Calculated properties

matlockite-type strontium fluorobromide in #129 by r2SCAN → √⟨u²⟩ per Cartesian component for Sr at 298 K 0.101 angstrom, √⟨u²⟩ per Cartesian component for Br at 298 K 0.114 angstrom, √⟨u²⟩ per Cartesian component for F at 298 K 0.108 angstrom
B2 rhodium aluminide in #221 by r2SCAN → √⟨u²⟩ per Cartesian component for Rh at 298 K 0.057 angstrom, √⟨u²⟩ per Cartesian component for Al at 298 K 0.065 angstrom
diindium triselenide (In₂Se₃) in #167 by r2SCAN+rVV10 → √⟨u²⟩ per Cartesian component for In at 298 K 0.117 angstrom, √⟨u²⟩ per Cartesian component for Se at 298 K 0.104 angstrom
IrSiTe in P21/c by r2SCAN → √⟨u²⟩ per Cartesian component for Ir at 298 K 0.053 angstrom, √⟨u²⟩ per Cartesian component for Si at 298 K 0.065 angstrom, √⟨u²⟩ per Cartesian component for Te at 298 K 0.060 angstrom
MgAsS3 in C2/m by r2SCAN+rVV10 → √⟨u²⟩ per Cartesian component for Mg at 298 K 0.120 angstrom, √⟨u²⟩ per Cartesian component for As at 298 K 0.096 angstrom, √⟨u²⟩ per Cartesian component for S at 298 K 0.109 angstrom
CoMn5O12 in C2/m by r2SCAN+U+rVV10 → √⟨u²⟩ per Cartesian component for Co at 298 K 0.066 angstrom, √⟨u²⟩ per Cartesian component for Mn at 298 K 0.067 angstrom, √⟨u²⟩ per Cartesian component for O at 298 K 0.075 angstrom
ferrobustamite (Ca₅FeSi₆O₁₈) by r2SCAN+U → √⟨u²⟩ per Cartesian component for Ca at 298 K 0.082 angstrom, √⟨u²⟩ per Cartesian component for Fe at 298 K 0.078 angstrom, √⟨u²⟩ per Cartesian component for Si at 298 K 0.068 angstrom, √⟨u²⟩ per Cartesian component for O at 298 K 0.095 angstrom
YFeTeO₆ in #163 by r2SCAN+U → √⟨u²⟩ per Cartesian component for Y at 298 K 0.069 angstrom, √⟨u²⟩ per Cartesian component for Fe at 298 K 0.069 angstrom, √⟨u²⟩ per Cartesian component for Te at 298 K 0.056 angstrom, √⟨u²⟩ per Cartesian component for O at 298 K 0.078 angstrom
Sn(SCN)F in Pnma by r2SCAN+rVV10 → √⟨u²⟩ per Cartesian component for Sn at 298 K 0.156 angstrom, √⟨u²⟩ per Cartesian component for C at 298 K 0.156 angstrom, √⟨u²⟩ per Cartesian component for N at 298 K 0.203 angstrom, √⟨u²⟩ per Cartesian component for S at 298 K 0.170 angstrom, √⟨u²⟩ per Cartesian component for F at 298 K 0.172 angstrom
Fe₁₂O₁₃ in #1 by r2SCAN+U → √⟨u²⟩ per Cartesian component for Fe at 298 K 0.074 angstrom, √⟨u²⟩ per Cartesian component for O at 298 K 0.077 angstrom
rubidium tetrachloroaurate (RbAuCl₄) in #15 by r2SCAN+rVV10 → √⟨u²⟩ per Cartesian component for Rb at 298 K 0.183 angstrom, √⟨u²⟩ per Cartesian component for Au at 298 K 0.149 angstrom, √⟨u²⟩ per Cartesian component for Cl at 298 K 0.182 angstrom
GaGeSe₃ in #162 by r2SCAN+rVV10 → √⟨u²⟩ per Cartesian component for Ga at 298 K 0.129 angstrom, √⟨u²⟩ per Cartesian component for Ge at 298 K 0.108 angstrom, √⟨u²⟩ per Cartesian component for Se at 298 K 0.113 angstrom
Sb₄Se₃ in #166 by r2SCAN+rVV10 → √⟨u²⟩ per Cartesian component for Sb at 298 K 0.134 angstrom, √⟨u²⟩ per Cartesian component for Se at 298 K 0.114 angstrom
SrLaGa₃O₇ in #35 by r2SCAN → √⟨u²⟩ per Cartesian component for Sr at 298 K 0.094 angstrom, √⟨u²⟩ per Cartesian component for La at 298 K 0.083 angstrom, √⟨u²⟩ per Cartesian component for Ga at 298 K 0.075 angstrom, √⟨u²⟩ per Cartesian component for O at 298 K 0.102 angstrom
Cu₃AsSe₃S in #8 by r2SCAN → √⟨u²⟩ per Cartesian component for Cu at 298 K 0.127 angstrom, √⟨u²⟩ per Cartesian component for As at 298 K 0.093 angstrom, √⟨u²⟩ per Cartesian component for Se at 298 K 0.103 angstrom, √⟨u²⟩ per Cartesian component for S at 298 K 0.104 angstrom
Cs₃BP₂ in #15 by r2SCAN+rVV10 → √⟨u²⟩ per Cartesian component for Cs at 298 K 0.175 angstrom, √⟨u²⟩ per Cartesian component for B at 298 K 0.141 angstrom, √⟨u²⟩ per Cartesian component for P at 298 K 0.167 angstrom